Computed values

When the first transition state in the aqueous cleavage of the Sc-O bond of ScCl2(H2O)-OSc(OH)2(H2O) (a cluster model of Sc2O3) by F⁻ (3 further explicit waters, etchant at 1 mol/L, a path on which the metal first binds the new group; at this point: Sc-F forms) is calculated with B3LYP-D4/C-PCM, the Sc-O distance (bond to the leaving group) is 2.045 Å, the magnitude of the imaginary frequency is 106 cm-1, the Sc-F distance (forming bond) is 2.816 Å and the angle between the forming bond and the bond to the leaving group is 74 degrees.